DFT (PBEsol) predicts that Ge9Si5 (R3m) has a transverse speed of sound in a polycrystal of 3.552 km/s and an elastic Debye temperature of 419.2 K.

DFT (r2SCAN) gives K3Rh3Te5Se (Cm) a theoretical band gap of 0.83 eV.

DFT (r2SCAN) predicts that Al5PSb4 (I-4) has a theoretical band gap of 1.51 eV.

MACE-MPA-0 (machine-learned potential) predicts that AlSbO4 (P2_1) has a formation energy of -2.03 eV/atom.